{"compound": "Cs3PmV2O8", "space_group": "P-3m1", "method": "r2SCAN meta-GGA", "V/N [Å³/atom]": 19.7}
{"compound": "ZrV4Mn5", "space_group": "P4/mmm", "method": "r2SCAN meta-GGA", "product of resistivity and electron mean free path along the least favourable axis [×10⁻¹⁶ Ω m²]": 73.4, "spin polarization of the current [%]": 40}